With ωB97X-D3(BJ), we obtain for the encounter complex in the gas-phase protolytic reaction of MoOCl4 with PH3 yielding MoO(PH2)Cl3 and HCl (singlet) a Mo–Cl separation for the bond that undergoes scission in the reaction of 2.29 Å, a Mo-Cl MBO (bond broken on reaction) of 1.06, a H–P separation for the bond that undergoes scission in the reaction of 1.41 Å, a H-P MBO (bond broken on reaction) of 0.96, a molybdenum–phosphorus distance for the bond that the reaction forms of 2.78 Å and a bond order (Mayer) of the Mo–P bond formed on going from reactants to products of 0.47.
With r2SCAN, we obtain for a Zn atom (bonded to 4 O at 1.88 to 2.09 Å) in amorphous InGaZnO_x (In/Ga/Zn molar ratio 1/4/1) (defect-free, quenched sample 4) (remark: such values missed their lab check; a learned potential made the glass) a C_Q(⁶⁷Zn) of -24.7 MHz and an EFG asymmetry parameter η of 0.78.
Calculations on an O atom (bonded to 2 In and 2 Ga; 2.88 Å from the defect) at interstitial H (charge -1; as H on metal; nearest metals Ga at 1.6 Å, In at 2.0 Å, Ga at 2.7 Å, In at 2.7 Å and Ga at 3.3 Å) in amorphous oxide of In and Ga in the atomic ratio 1:1 with HSE06 on r2SCAN geometries (remark: such values missed their lab check; a learned potential made the glass; usually not the lowest form at this charge) yield a nuclear quadrupole coupling constant C_Q of ¹⁷O of -2.63 MHz.
With ωB97M-V/SMD//B3LYP-D4 with no outer waters and a literature proton hydration energy, we obtain for the protolytic equilibrium [Al(C10H13N2O8)(H2O)] ⇌ H⁺ + [Al(C10H12N2O8)]⁻ + H2O in aqueous medium (ligand, in any protonation state: ethylenediaminetetraacetate) (remark: this method missed its lab check; the method's mean absolute error on like measurements is 4.1 log units) a pKa value at 25 °C of -5.2 and a ΔrG⦵(25 °C) of -29.4 kJ mol⁻¹.
Calculations on interstitial N atom in the vicinity of the SiO2/Si3N4 interface (1.2 Å into the amorphous SiO2 from interface 1, bonded to 1 N at charge +3, bonded to 3 Si at charge -3) with r2SCAN (remark: one site in one model; a metastable level in HSE06; includes a wider rearrangement of the stack; the defect moves or rebonds away from this site; its depth differs with its charge; the same calculation in HSE06 missed its lab check) yield a (-1/-2) charge transition level above the VBM of amorphous Si3N4 of 2.71 eV.
With rev-vdW-DF2, we obtain for the reaction Ti(CH3)2Cp2* → Ti(CH2)(CH3)Cp2* + H* on Si-terminated C54-TiSi2(111) precovered with 5.5 I per nm² (1.82 nm² cell) (remark: the layer rearranges into a higher form than its reference, and a lower one may exist) a carbon-hydrogen distance in the activated complex (bond being broken) of 1.55 Å, a TS imaginary mode frequency with a frozen slab (absolute value) of 1105 cm^-1, a Bader charge on the adsorbate in the transition state (net) of -0.57 e and a zero-point energy correction to the forward activation energy of -0.12 eV.
Calculations on W on Hf's site near the interface of monoclinic HfO2(001) on amorphous SiO2 (1.1 Å into the monoclinic HfO2 from interface 2, at a site bonded to 7 O) with HSE06 (remark: one site in one model; includes a wider rearrangement of the stack; this method missed its lab check; includes rebonding) yield a VBM-referenced vertical level of monoclinic HfO2, charge -2 to -1 of 3.40 eV, a structural relaxation energy after vertical charging, q = -2 to q = -1 of 2.00 eV and a ΔQ (-1/-2) of 18.3 amu^½ Å.
Calculations on interstitial Y in amorphous NbN (relaxed from the largest voids, mean over sites) with RPBE on r2SCAN geometries (remark: not checked against measurements; a learned potential made the glass; the glass settled further at some sites) yield a solution energy with respect to elemental bulk Y of -0.88 eV.
Calculations on cleavage fracture along a (111) sheet of O_i defects in cubic Ir in Fm-3m, cubic (3.91 O per nm² or 1 per 4 primitive cells of the plane, neutral cell, cut between atomic planes 2.22 Å apart) with r2SCAN+rVV10 on r2SCAN geometries (remark: not checked against measurements) yield a W_sep(with O) − W_sep(pure) per O atom for rigid cleavage of -2.88 eV, a peak cohesive stress in unrelaxed cleavage, approximated by the stress at r2SCAN's peak-stress opening of 32.6 GPa and a peak traction change Δσ_max/σ_max,0 relative to the pure crystal (estimated at the r²SCAN peak opening) of -27.8 %.
With ωB97M-V//r2SCAN+rVV10, we obtain for the reaction InCH3(g) → InCH3* (adsorption of a growth species) on clean AlSb(110) (1.61 nm² cell) (remark: not checked against measurements) an adsorption energy E(surface + adsorbate) − E(surface) − E(free adsorbate) of -1.70 eV.
Calculations on the second intermediate in the aqueous cleavage of the Ge-Si bond of GeH2F-SiH3 (a cluster model of SiGe) by OH⁻ (3 further explicit waters, etchant at 1 mol/L, associative path; at this point: with the bond broken and a new group on the center) with B3LYP-D4/C-PCM yield a Ge–Si(leaving group) distance of 4.377 Å, a length of the new Ge-O bond of 1.783 Å and a ∠(new ligand–central atom–leaving group) of 43 deg.
With r2SCAN + harmonic transition-state theory, we obtain for C diffusing interstitially in cubic Au in Fm-3m, cubic (remark: this method missed its lab check on diffusivities) a log₁₀ D (D in m²/s) at 100 °C of -13.8, a log₁₀ D (D in m²/s) at 400 °C of -10.4, a log₁₀ D (D in m²/s) at 800 °C of -8.8, an activation energy for diffusion from the Arrhenius slope at 400 °C of 0.56 eV and a common logarithm of the diffusion frequency factor D₀ in m²/s at 400 °C of -6.2.
Calculations on gaseous Te(NHMe)(NEtMe) (name: (ethylmethylamido)(methylamido)tellurium) with binary-encounter-Bethe (BEB) theory on Hartree-Fock orbitals with an ωB97M-V threshold (remark: not checked against measurements) yield an electron-impact ionization rate constant (Maxwellian EEDF, Te = 2 eV) of 1e-15 m³/s, an electron-impact ionization rate constant (Maxwellian EEDF, Te = 3 eV) of 6.1e-15 m³/s, an electron-impact ionization rate constant (Maxwellian EEDF, Te = 5 eV) of 3.2e-14 m³/s and an electron-impact ionization rate constant (Maxwellian EEDF, Te = 10 eV) of 1.5e-13 m³/s.
With r2SCAN, we obtain for bismuth at the coincidence-lattice interface between the (001) faces of Cu and TiN (substituting on the most compressed Cu site, one solute atom per 0.83 nm², matched at 13:9 surface cells, rotated by 33.7°, TiN strained by 1.5% and 1.5%) (remark: not checked against measurements; an idealized interface, with no sites tried inside the TiN) an impurity segregation energy with respect to the substitutional position in bulk Cu (negative = attractive) of -0.70 eV.
Calculations on Sc_{Hf}–Ta_{Hf} in HfZrO4 in Pc, monoclinic (polar orthorhombic phase, Hf and Zr in alternate (001) planes, charge -1, spin 1/2, about C1 symmetry, nucleus: O with 1 Ta at 2.05 Å, 2 Zr at 2.10 to 2.20 Å and 1 Sc at 2.39 Å, 2.05 Å from the atom with the most spin) with HSE06 yield a ¹⁷O A-tensor eigenvalue of smallest magnitude of -2.47 MHz, a ¹⁷O A-tensor eigenvalue of intermediate magnitude of 4.53 MHz, a largest-magnitude principal value of the ¹⁷O hyperfine tensor of 6.17 MHz and an A_iso^core(¹⁷O) of 0.14 MHz.
Calculations on O_{As}–Si_{Ga} in GaAs (charge 0, Cs symmetry, local vibrational mode: the 4th highest of 4) with r2SCAN yield a harmonic vibrational frequency shift on substituting ³⁰Si for the defect's ²⁸Si of -6.8 cm^-1 and a harmonic ¹⁶O → ¹⁸O isotope shift for the defect O atom of -2.7 cm^-1.
With r2SCAN+rVV10, we obtain for the reaction O-H* + AlHMe2 → O-AlMe2* + H2 (first ligand exchange) on hydroxylated α-Al2O3(0001), with 15.3 bridging OH per nm² (1.37 nm² cell) (remark: other bonds change too) a length of the newly formed Al–O bond in the product of 1.77 Å.
With r2SCAN+rVV10, we obtain for a free-standing GeO2(101) thin film (rutile, P42/mnm, 6 cation layers) (2×1 cell, with 5 HF taken up on each face per 46 Å² cell) (remark: not checked against measurements; some molecules are loosely bound and turn easily; sensitive to the arrangement of H) an average bond distance in metal layer 1 counting from the face with the higher vacuum energy of 1.864 Å, an average bond distance in metal layer 2 counting from the face with the higher vacuum energy of 1.887 Å, an average bond distance in metal layer 3 counting from the face with the higher vacuum energy of 1.887 Å, an average bond distance in metal layer 4 counting from the face with the higher vacuum energy of 1.887 Å, an average bond distance in metal layer 5 counting from the face with the higher vacuum energy of 1.888 Å and an average bond distance in metal layer 6 counting from the face with the higher vacuum energy of 1.856 Å.
Calculations on an O atom (bonded to 3 Zr at 2.15 to 2.46 Å and 1 Pt at 2.16 Å; 2.2 Å into the amorphous ZrO2 from the electrode's outer plane) in a stack of Pt/a-ZrO2/Pt junction with (111)-oriented electrodes with PBEsol ΔSCF on r2SCAN geometries (remark: atoms' shifts narrowly missed their lab check; one small model of the interface; the oxide's binding energies are probably too high) yield a Fermi-level-referenced O 1s binding energy (calibrated with one measured line) of 529.75 eV.
Calculations on Mo on Ir's site in IrO2 in P42/mnm (rich limits set by the pure elements or spontaneous vacancies, ignoring other compounds) with optB86b-vdW on r2SCAN geometries (remark: not checked against measurements) yield a defect formation energy of dissolved Mo, Ir-rich chemical potentials, bulk Mo reference of -3.14 eV and a defect formation energy of dissolved Mo, O-rich chemical potentials, bulk Mo reference of -5.97 eV.
Calculations on Ge on Ga's site next to interstitial O in β-Ga2O3 in C2/m (charge 0, spin 1/2, on the Ga site with 4 O at a mean 1.84 Å, about C1 symmetry, nucleus: Ge with 5 O at 1.79 to 1.88 Å, part of the defect, 1.88 Å from the atom with the most spin) with PBEsol on HSE06 geometries (remark: this charge is never the stable one; the isotropic part lacks core polarization) yield an isotropic component of the germanium-73 hyperfine tensor of 7.91 MHz and a ⁷³Ge dipolar hyperfine constant T (A∥ = a_iso + 2T) of -0.36 MHz.
With r2SCAN-D4/SMD//B3LYP-D4, we obtain for B-O cleavage by aqueous OH⁻ etchant in a B(OH)2-OSi(OH)3 cluster model of BSG (borosilicate glass) (no further explicit waters, etchant at 1 mol/L, associative path) (remark: this method missed its lab check; with so few waters the separated reactants lie too high, so the etchant seems too reactive) a G(reactant complex) − G(separated reactants) at 25 °C of -78.2 kJ mol⁻¹, a Gibbs free energy of the first transition state (B-O bond formation and H transfer) relative to the separated reactants at 25 °C of -35.4 kJ mol⁻¹, a free energy ΔG of the reaction intermediate referenced to infinitely separated reactants (adduct, 25 °C) of -77.5 kJ mol⁻¹, a ΔG of TS2 vs. separated reactants (B–O cleavage, 25 °C) of -25.5 kJ mol⁻¹ and a relative Gibbs energy of the post-reaction complex (25 °C, separated reactants as zero) of -75.5 kJ mol⁻¹.
Calculations on gaseous NbPhCl4 (name: tetrachloro(phenyl)niobium) with B2GP-PLYP-D3(BJ)//ωB97X-D3(BJ) (remark: not checked against measurements) yield an IE_v of 9.23 eV, an adiabatic ionization energy of 8.73 eV, an E(neutral) − E(anion) with both at the neutral equilibrium geometry of 2.35 eV, an AEA of 2.73 eV and a vertical detachment energy of the anion of 2.90 eV.
With HSE06, we obtain for a Rh_{i} center in beta-Si3N4 (charge -2, spin 1/2, about C3h symmetry, nucleus: N with 3 Si at 1.71 to 1.77 Å, 2.96 Å from the atom with the most spin, mean of 6 alike) (remark: this charge is never the stable one) a ¹⁴N isotropic hyperfine coupling constant of 11.9 MHz, an axial part b of the ¹⁴N hyperfine interaction (A∥ = a_iso + 2b) of 1.50 MHz, an e²Qq/h (¹⁴N) of -2.22 MHz, an EFG asymmetry parameter η of 0.05, a local spin population from Voronoi analysis of 0.039 electrons and a Ns↑ − Ns↓ in the atom's PAW sphere of 0.004 electrons.